DFT results

| compound | space group | functional | computed bandgap energy [eV] |
|---|---|---|---|
| BaPbF4 | P4/nmm, No. 129 | HSE06@PBE | 5.3 |